DFT results

Crystal & Functional & Energy from the start [eV] \\
\hline
Si: the Si(001) surface with 1 Br, 1 P and 1 Si added, structure 5d1860 & PBEsol & -0.97 \\